Calculated properties

Q: What does r2SCAN+rVV10 give for a full inhibitor layer of aniline (bound by aniline + OH* → C6H6N* + H2O) on amorphous Ta2O5 with 4.7 OH per nm² (1.27 nm² cell, 3.9 molecules per nm²) (remark: one patch of a glass that a learned potential made; the full layer is unfavourable at 200 °C and 100 Pa; the slab has a lower form)?
A: The diameter of the widest opening once the most weakly held molecule is removed is 3.0 Å, the fraction of the surface covered by the molecules' van der Waals spheres is 0.93, the diameter of the widest opening is 1.3 Å and the mean height of the molecules' top atoms above the surface is 3.8 Å.

Q: What does r2SCAN+rVV10 give for a full inhibitor layer of acetic acid (bound by AcOH + OH* → C2H3O2* + H2O) on amorphous HfO2 surface with an OH density of 6.7 nm⁻² (A = 1.19 nm², θ = 6.7 molecules nm⁻²) (remark: one patch of a glass that a learned potential made)?
A: The diameter of the widest opening once the most weakly held molecule is removed is 1.4 Å, the fraction of the surface covered by the molecules' van der Waals spheres is 0.95, the diameter of the widest opening is 0.8 Å and the mean height of the molecules' top atoms above the surface is 2.2 Å.

Task: estimate the r2SCAN+rVV10 result for a full inhibitor layer of aniline (bound by aniline → C6H6N* + H*, opening a bond of the surface) on OH- and H-passivated Si(100)-(2×1) with one of each on every dimer and the OH groups lined up on a single side of the row (A = 1.18 nm², θ = 2.5 molecules nm⁻²) (remark: this layer may not form).
Answer: diameter of the widest opening once the most weakly held molecule is removed 6.2 Å, fraction of the surface covered by the molecules' van der Waals spheres 0.67, diameter of the widest opening 4.0 Å and mean height of the molecules' top atoms above the surface 4.4 Å

Q: What does r2SCAN+rVV10 give for a full inhibitor layer of CF3COOH (bound by CF3COOH → C2OF3* + O* + ½ H2) on clean (110) surface of tungsten (A = 1.48 nm², θ = 3.4 molecules nm⁻²) (remark: the first product reacted further)?
A: The diameter of the widest opening once the most weakly held molecule is removed is 2.7 Å, the fraction of the surface covered by the molecules' van der Waals spheres is 0.82, the diameter of the widest opening is 2.6 Å and the mean height of the molecules' top atoms above the surface is 3.8 Å.

Task: estimate the r2SCAN+rVV10 result for a full inhibitor layer of pinacolborane (bound by HBpin + H* → BC6H12O2* + H2) on amorphous Si3N4 with 4.3 NH2 and 4.3 NH per nm² (1.16 nm² cell, 1.7 molecules per nm²) (remark: one patch of a glass that a learned potential made; the slab has a lower form).
Answer: diameter of the widest opening once the most weakly held molecule is removed 7.8 Å, fraction of the surface covered by the molecules' van der Waals spheres 0.62, diameter of the widest opening 3.8 Å and mean height of the molecules' top atoms above the surface 5.5 Å

Task: estimate the r2SCAN+rVV10 result for a full inhibitor layer of aniline (bound by aniline → C6H6N* + H*, opening a bond of the surface) on methylated a-SiO2 representing SiOCH, with surface densities of 2.8 nm⁻² for Si-CH3 and 1.4 nm⁻² for OH (A = 1.45 nm², θ = 4.1 molecules nm⁻²) (remark: one patch of a glass that a learned potential made; sensitive to the site; the layer with a gap isn't in its best packing; the slab may have a lower form; this layer may not form).
Answer: diameter of the widest opening once the most weakly held molecule is removed 3.1 Å

Q: What does r2SCAN+rVV10 give for a full inhibitor layer of 2,2,6,6-tetramethyl-3,5-heptanedione (enol) (bound by Hthd → C11H19O2* + ½ H2) on clean (110) surface of molybdenum (A = 1.54 nm², θ = 1.3 molecules nm⁻²)?
A: The diameter of the widest opening once the most weakly held molecule is removed is 6.6 Å, the fraction of the surface covered by the molecules' van der Waals spheres is 0.71, the diameter of the widest opening is 4.1 Å and the mean height of the molecules' top atoms above the surface is 5.4 Å.

Task: estimate the r2SCAN+rVV10 result for a full inhibitor layer of bis(dimethylamino)dimethylsilane (bound by SiMe2(NMe2)2 + H* → SiC4H12N* + C2H7N) on Cu2O(100) surface bearing 5.6 bridging OH groups per nm², representing the native oxide of copper (A = 1.43 nm², θ = 1.4 molecules nm⁻²).
Answer: diameter of the widest opening once the most weakly held molecule is removed 8.7 Å, fraction of the surface covered by the molecules' van der Waals spheres 0.59, diameter of the widest opening 3.9 Å and mean height of the molecules' top atoms above the surface 3.9 Å

Q: What does r2SCAN+rVV10 give for a full inhibitor layer of FC6H4NH2 (bound by FC6H4NH2 → C6H5NF* + ½ H2) on clean (111) surface of copper (A = 1.48 nm², θ = 5.4 molecules nm⁻²) (remark: the full layer is unfavourable at 200 °C and 100 Pa)?
A: The diameter of the widest opening once the most weakly held molecule is removed is 2.0 Å, the fraction of the surface covered by the molecules' van der Waals spheres is 1, the diameter of the widest opening is 0.0 Å and the mean height of the molecules' top atoms above the surface is 6.5 Å.

Q: What does r2SCAN+rVV10 give for a full inhibitor layer of butanethiol (bound by BuSH → C4H9S* + H*) on bare TiC(100) surface (A = 1.21 nm², θ = 2.5 molecules nm⁻²)?
A: The diameter of the widest opening once the most weakly held molecule is removed is 4.6 Å, the fraction of the surface covered by the molecules' van der Waals spheres is 0.79, the diameter of the widest opening is 2.4 Å and the mean height of the molecules' top atoms above the surface is 5.2 Å.

Task: estimate the r2SCAN+rVV10 result for a full inhibitor layer of bis(dimethylamino)dimethylsilane (bound by SiMe2(NMe2)2 + H* → SiC4H12N* + C2H7N) on amorphous TiO2 surface with an OH density of 4.1 nm⁻² (A = 1.46 nm², θ = 2.0 molecules nm⁻²) (remark: one patch of a glass that a learned potential made).
Answer: diameter of the widest opening once the most weakly held molecule is removed 7.4 Å, fraction of the surface covered by the molecules' van der Waals spheres 0.75, diameter of the widest opening 4.2 Å and mean height of the molecules' top atoms above the surface 3.3 Å

Task: estimate the r2SCAN+rVV10 result for a full inhibitor layer of (diethylamino)trimethylsilane (bound by SiMe3(NEt2) + H* → SiC3H9* + C4H11N) on amorphous Al2O3 with 7.2 OH per nm² (1.11 nm² cell, 2.7 molecules per nm²) (remark: one patch of a glass that a learned potential made; the slab has a lower form; this layer may not form).
Answer: diameter of the widest opening once the most weakly held molecule is removed 4.9 Å, fraction of the surface covered by the molecules' van der Waals spheres 0.77, diameter of the widest opening 3.4 Å and mean height of the molecules' top atoms above the surface 3.6 Å

Task: estimate the r2SCAN+rVV10 result for a full inhibitor layer of acetic acid (bound by AcOH → C2H3O2* + ½ H2) on bare Ru(0001) (1.57 nm² cell, 7.6 molecules per nm²).
Answer: diameter of the widest opening once the most weakly held molecule is removed 2.1 Å, fraction of the surface covered by the molecules' van der Waals spheres 0.99, diameter of the widest opening 0.4 Å and mean height of the molecules' top atoms above the surface 4.6 Å